Calculated properties

| Formula | Symmetry | System | Theory | Remark | Result |
|---|---|---|---|---|---|
| Cl diffusion along the coincidence interface of Cu(111) with Al-terminated α-Al₂O₃(0001) | - | matched at 13:4 surface cells, rotated by 13.9°, Al2O3 strained by -4.2% and -4.2% | PBEsol | the same calculation in r2SCAN missed its lab check; an idealized interface; metastable, as the host can rebuild around the defect; the cell's two interfaces act on each other across the thin layer | migration energy of the Cl interstitial or interstitialcy along [1̄01] 0.93 eV; migration energy of the Cl interstitial or interstitialcy along [12̄1] 0.93 eV |
| the reactant complex of the gas-phase abstraction HfF4 + SiCl3 → HfF3 + SiCl3F | - | doublet | ωB97X-D3(BJ) | - | Hf–F separation for the bond that undergoes scission in the reaction 1.94 Å; MBO(Hf–F) for the bond broken during the reaction 0.85; distance between the Si and F atoms that become bonded in the reaction 2.78 Å; bond order (Mayer) of the Si–F bond formed on going from reactants to products 0.06 |
| Ge(100)-(2×1), with one Cl on each dimer atom, after adsorbing 3.1 O per nm² | - | 1.28 nm² cell | r2SCAN+rVV10 | a rebuilt layer, which a real surface needn't reach; from a provisional projection | ICOHP(O-Ge), mean for added O bonded to 2 Ge -7.22 eV; mean ICOBI per O–Ge bond, added O with 2 Ge neighbors 0.77 |
| unsupported ultrathin film of rutile-phase TiO₂ (P42/mnm) consisting of 10 cation planes parallel to (001) | - | 2×2 cell, with 4 HF taken up on each face per 84 Å² cell | PBEsol on r2SCAN+rVV10 geometries | not checked against measurements; sensitive to the arrangement of H | absolute electrostatic potential energy difference between the vacuum regions on either side of the slab 0.01 eV |
| bare, unpassivated (111) Cu₂O | - | C atom (in C8H21N2Si; bonded to 3 H and C; one of 5 alike) of reacted SiH2(NHtBu)2 (split into C8H21N2Si (on Cu and O) and OH (with O from the slab, with no bond to the surface)), coverage 0.81 per nm² | HSE06 ΔSCF on r2SCAN+rVV10 geometries | not checked against measurements; another termination may be more stable; the surface is metastable, as it has a lower form; includes a rearrangement of the slab; other products may be lower | core-level C 1s binding-energy shift (relative to C bonded to 3 H and C in gaseous SiH2(NHtBu)2) -0.37 eV |
| CoSi | P2₁3 | N bound to the Co vacancy, N next to 3 Si and 1 Co, including the vacancy's formation, N taken from N2 gas, removed Co referred to the pure element | RPBE on rescaled r2SCAN geometries | not checked against measurements | solution energy E_sol excluding zero-point energy 3.74 eV; solution energy including r2SCAN zero-point energy 3.77 eV |
| O interstitial near the amorphous Al₂O₃/bixbyite In₂O₃(001) interface | - | 0.0 Å into the amorphous Al2O3 from interface 2, bonded to 1 Al + 1 In + 1 O at charge +2, bonded to 4 In at charge -2, Fermi level at the VBM of bixbyite In2O3, against O2 molecules | r2SCAN | one site in one model; not converged with the cell's size; not checked against measurements | E_f (q = +2) 0.00 eV |
| 4H-SiC | P63mc | C on Si's site next to vanadium (V, which isn't a vacancy) on Si's site, 4H polytype, charge 0, spin 1/2, on the quasi-cubic site of Si and the quasi-cubic site of Si, about C1 symmetry, nucleus: Si with 4 C at 1.87 to 1.89 Å, 3.06 Å from the atom with the most spin | r2SCAN on HSE06 geometries | the isotropic part lacks core polarization | isotropic hyperfine interaction with the ²⁹Si nucleus -42.4 MHz; ²⁹Si anisotropic HFCC A_aniso (A∥ = A_iso + 2A_aniso) -2.11 MHz |
| monoclinic HfO₂(1̄11) surface, hydroxylated to 2.3 terminal OH nm⁻² and 2.3 bridging OH nm⁻², with 2.3 H₂O nm⁻² | - | reaction O-H* + GaMe3 → O-GaMe2* + CH4 (first ligand exchange), 1.31 nm² cell | RPBE//r2SCAN+rVV10 | not checked against measurements | E_rxn (separated products vs. separated reactants) -1.32 eV; reaction energy from separated reactants to separated products, best site found -1.37 eV; ΔE_rxn from the separated reactants to the adsorbed products, prior to desorption -1.16 eV; energy needed to release the adsorbed product into the gas phase -0.16 eV |
| the reaction Ta(HN(CH3)2)(NH)* → Ta(NH)* + HN(CH3)2* on N-terminated ε-TaN(10-11) | - | - | rev-vdW-DF2 | - | absolute value of the transition-state imaginary frequency, frozen slab 160 cm^-1; net Bader charge on the adsorbate in the activated complex -0.21 e |
| IrH(PF₃)₄ on NH/Ir(111) at a precoverage of 5.6 NH/nm² | - | 1.61 nm² cell | rev-vdW-DF2 | this method missed its lab check on clean surfaces; the layer has a lower arrangement that the search missed; the search may have missed a lower arrangement of the layer | energy of adsorption (negative = exothermic) -0.77 eV |
| α-cristobalite SiO2(101) with 4.9 single silanols per nm² | - | band of the bend of OH bonded to Si (mixed with the Si-O stretch of OH bonded to Si; 3 modes per cell) at the reacting site after the step O-H* + MoCl5 → O-MoCl4* + HCl, 1.6 nm² cell | PBEsol | such values missed their lab check in r2SCAN+rVV10; the product may have lower forms | harmonic vibrational frequency (intensity-weighted average) 856 cm^-1 |
| Ta | Im-3m | Re migration by the vacancy mechanism, path: the lowest for long-range travel, on Ta's site, paired with a vacancy of Ta | r2SCAN | the same calculation in PBEsol missed its lab check | migration volume (positive if pressure raises the barrier) 1.0 Å³; rate of change of the diffusion barrier with equibiaxial tensile strain in the (110) plane, lowest value over orientations -13 meV/%; rate of change of the diffusion barrier with equibiaxial tensile strain in the (110) plane, highest value over orientations -12 meV/%; change in migration barrier per unit tensile strain, uniaxial stress along [100] -3 meV/% |
| the aqueous oxidation of the Si-Ge bond of Si(OH)-Ge at a corner of a ten-atom cage cut from silicon and capped with H, as on a (111) face, with Si elsewhere (a cluster model of SiGe) by peracetic acid | - | 3 further explicit waters, etchant at 1 mol/L, multistep oxidation | ωB97M-V/C-PCM//B3LYP-D4 | this method missed its lab check; the change with temperature is unreliable; ωB97M-V's barriers for Ge and SiGe are far above those from measured etch rates | lg(k/s⁻¹) per bond from Eyring theory at 80 °C and c(etchant) = 1 mol/L -2.9 |
| reactant complex of the gas-phase abstraction Nb((CH3)3CN)(N(CH3)2)3 + OH → Nb(CH3C(CH2)(CH3)N)(N(CH3)2)3 + H2O | - | doublet | PBE0-D3(BJ)//ωB97X-D3(BJ) | not checked against measurements | relative enthalpy ΔH at 298 K (isolated reactants taken as zero) -200.8 kJ mol⁻¹ |
| amorphous In-Ga-Zn oxide (In:Ga:Zn = 2:1:1) | - | O atom (neighbours Ga at 1.83 Å (which has 4 O), In at 2.13 Å (5 O), In at 2.16 Å (5 O)), defect-free, quenched sample 7, 1 eV broadening, energy scale calibrated to ZnO's measured peak | LAK with a full core hole on r2SCAN geometries | not checked against measurements; a learned potential made the glass | cross section at the 1st of 4 maxima in the O K-edge NEXAFS spectrum 1.01 Mb; O K-edge XANES peak height (absolute cross section, 2nd of 4 peaks) 0.99 Mb; O K-edge absorption cross section at the 3rd of 4 peaks 0.75 Mb; O K-edge XAS peak cross-section (peak 4 of 4) 0.43 Mb |
| the aqueous cleavage of the Sc-N bond of Sc(OH)F(H2O)-NHSc(OH)2(H2O) (a cluster model of ScN) by H3PO4 | - | 3 further explicit waters, etchant at 1 mol/L, an alternative to the lowest path found, a path on which the metal first binds the new group | ωB97M-V/C-PCM//B3LYP-D4 | this method missed its lab check; the metal has fewer neighbors than in many solids, so may react far more easily than its film; the metal may hold too few waters; ωB97M-V's barriers on metals are below measured ones; forms with a further bridge, which can be much lower, were left out | maximum Gibbs energy rise from the reactants or any minimum to a later transition state at 25 °C 72.1 kJ mol⁻¹ |
| InP | F4̄3m | knocked-on phosphorus atom, bonded to 4 In, 144-atom cell at 0 K, kicked along [0.17 -1 0.01], 48° from pointing at a bonded neighbour, on a line that passes 1.7 Å from the In atom 4.6 Å ahead, one trajectory after a recoil of 15.7 eV | RPBE on r2SCAN geometries | not checked against measurements | excess energy of the relaxed damaged cell over the undamaged cell 4.53 eV |
| Ru(0001) (clean) | - | band of the symmetric Ru-Al stretch of Al bonded to three Ru (one mode per cell) at the reacting site after the step AlMe2* → AlMe* + Me* (earlier: AlMe3 monomer dissociates at its bond to Me), 1.0 nm² cell | r2SCAN+rVV10 | one Me had left the Al atom beforehand, which the equation doesn't show; the product may have lower forms | average length of the stretching bonds 2.466 Å; Cartesian interatomic force constant along the bond 4.8 eV/Å² |
| CoSi₂ | Fm3̄m | cleavage along a (111) plane doped with Pd at Co sites, fluorite-type structure, 2.05 Pd per nm² or 1 per 4 primitive cells of the plane, neutral cell, cut between atomic planes 1.53 Å apart, with Si outermost on both sides, with Pd on the relaxed surface after cleaving | r2SCAN | - | E_vac − E_F (of the face with Pd) 5.07 eV |
| HF-exposed β-Si₃N₄(0001) with 6.0 NH₂/nm² and 6.0 NH/nm², after 2.7 HF/nm² had adsorbed | - | reaction HF(g) → HF(surface, split or whole), 1.50 nm² cell | rev-vdW-DF2//r2SCAN+rVV10 | not checked against measurements | coverage-averaged reaction energy, 1.3 nm⁻² → this coverage -1.01 eV |
| zincblende Si₀.₅Ge₀.₅ | F4̄3m | technetium at the silicon position, an ordered alloy, in its lowest form at each charge | HSE06 | not checked against measurements | formation energy change ΔE_form at the VBM for defect charge -1 and a -1.5% hydrostatic change in cell volume 15 meV; formation energy change ΔE_form at the VBM for defect charge -1 and a +1.5% hydrostatic change in cell volume -15 meV; change in defect formation energy at -2% biaxial strain in the (001) plane, most favorable orientation, charge state -1, Fermi level at the VBM -85 meV; change in defect formation energy at +2% biaxial strain in the (001) plane, most favorable orientation, charge state -1, Fermi level at the VBM -207 meV; formation enthalpy change of the defect in charge state -1 with uniaxial loading along [110] to -1% strain, preferred orientation, Fermi energy at the valence-band edge -67 meV; formation enthalpy change of the defect in charge state -1 with uniaxial loading along [110] to +1% strain, preferred orientation, Fermi energy at the valence-band edge -49 meV |
| (111) SrO/BaO superlattice in the rock-salt structure | - | 3 and 1 cation planes in turn, stress-free, space group R-3m, pseudocubic axes a ≤ b ≤ c | PBEsol on r2SCAN+rVV10 geometries | this method missed its lab check | clamped-ion permittivity ε_∞,a 4.01; clamped-ion permittivity along the b axis 4.01; ε_∞ along c 4.01 |
| the reaction Mo(C6H6)(CO)3* → Mo(C6H6)(CO)2* + CO* on Mo(110) precovered with 9.1 CO per nm² | - | 1.75 nm² cell | rev-vdW-DF2 | the barrier may be too high, as the path starts above the reactants' lowest state | transition-state Mo–O bond length for the bond being broken 2.54 Å; absolute value of the transition-state imaginary frequency, frozen slab 111 cm^-1; net Bader charge on the adsorbate in the activated complex -1.90 e; zero-point energy correction to the forward activation energy -0.04 eV |
| gas-phase dissociation MgCp(OtBu)⁻ → MgCp⁻ + OtBu | - | - | ωB97M-V//ωB97X-D3(BJ) | not checked against measurements; the ion is at best metastable | reaction energy for dissociation at 0 K 3.13 eV |
| zinc-blende GaAs | F-43m | C on As's site next to Ga on As's site, charge -1, Cs symmetry, local vibrational mode: the 3rd highest of 3 | PBEsol at r2SCAN's lattice | the structure may be metastable in r2SCAN; may depend on the cell's size and k-points | harmonic vibrational frequency 547 cm^-1 |
| Co | Fm3̄m | B step edge (close-packed, triangular microfacet) on the (111) face, unreconstructed, one layer high, from the vicinal (553) surface with terraces 9.2 Å wide | RPBE on rescaled PBEsol geometries | such dipoles came out smaller than the few measured ones | step dipole moment per repeat unit (positive when it reduces the work function) 0.198 D |
| gaseous TiC10H27N3Si, the monomer of Ti2(C6H15NSi)2(NMe2)4 (C6H15NSi has SMILES CC[Si]([N-2])(CC)CC) | - | from the crystal with space group P21/c, 2 formula units per primitive cell | rev-vdW-DF2 | - | lowest harmonic wavenumber 4 cm^-1 |
| additional Be atom in porous low-k organosilicate (SiCOH) containing two CH3 groups for every three Si | - | Fermi level at mid-gap | PBEsol on r2SCAN geometries | not checked against measurements; the glass is a bond-switching model; no lower charge was tried | preferred charge state 0.00 e |
| fluorite CeO₂ | - | argon interstitial defect, with the pure elements as reservoirs | HSE06 | a lower state may be missing; the guest may have taken a host atom's site; not checked against measurements | formation energy E_f of the defect with charge +2 for a Fermi level at the top of the valence band 4.51 eV |
| a shorted capacitor of polar (Pca21) ZrO2 (111) between Ru(0001) electrodes | - | 6 cation planes thick, hcp Ru strained to fit the film, abrupt single-domain model, polarization counted from cubic fluorite, with 1/2 O added for each outermost cation at its top interface, polarized away from the top interface, planes counted from the interface that the polarization points away from | r2SCAN+rVV10 | not checked against measurements | out-of-plane polar offset Δz(cation–anion) at cation plane 1 0.17 Å; out-of-plane polar offset Δz(cation–anion) at cation plane 2 0.15 Å; out-of-plane polar offset Δz(cation–anion) at cation plane 3 0.16 Å; out-of-plane polar offset Δz(cation–anion) at cation plane 4 0.16 Å; out-of-plane polar offset Δz(cation–anion) at cation plane 5 0.16 Å; out-of-plane polar offset Δz(cation–anion) at cation plane 6 0.21 Å |
| amorphous In-Zn oxide (In:Zn = 5:1) | - | O atom (neighbours In at 2.08 Å (which has 5 O), In at 2.12 Å (5 O), In at 2.21 Å (6 O), Zn at 2.25 Å (5 O); 3.72 Å from the defect) at an O vacancy holding two H (charge 0; as two H on metals; the missing O was bonded to 3 In; nearest metals In at 1.8 Å, In at 2.3 Å, In at 2.4 Å, In at 3.1 Å and In at 3.3 Å) | r2SCAN | not checked against measurements; a learned potential made the glass; with the core hole its sign may differ | O 1s BE shift (initial state only) vs. mean O BE of the defect-free film -0.23 eV; initial-state O 1s core-level binding energy shift relative to the same atom in the defect-free structure -0.45 eV |